Q: What does r²SCAN+U+V (U and V by linear response) give for Cs2MnCl6 (Fm-3m, no. 225) (element: Mn)?
A: The band gap by r2SCAN+U+V is 0.78 eV.